Simulation summary

When MgNZr₂ (space group R3̄m, #166) is calculated with r2SCAN meta-GGA, the cell volume per atom is 18.0 A^3/atom. When Be₃SiW₂ (space group P4₃32, #212) is calculated with r2SCAN meta-GGA, the net magnetic moment μ is 0.00 μB/atom.